Computed values

At the ωB97X-D3(BJ) level, the transition state of the gas-phase abstraction NbH3Cp2 + CH3 → NbH2Cp2 + CH4 (on the doublet potential energy surface) shows an imaginary frequency magnitude of 230 cm-1, a sum of Hirshfeld atomic charges Σq over the fragment from reactant 1 of 0.02 e and a N$_α$ − N$_β$ on the first reactant fragment of 0.17.

According to r²SCAN, the recoil ejection of SiF from the surface of siloxane-bridged (0001) face of α-quartz SiO$_2$, starting bare, with an added HF loading of 0.7 per nm² (outward momentum normal to the surface imparted to the entire SiF moiety, attached via 3 Si–O bonds with its Si lying 1.52 Å beneath the topmost atom, 1.44 nm² simulation cell, 0 K) (remark: not checked against measurements) has an energy to remove a neutral SiF fragment to infinity without any relaxation of 15.99 eV.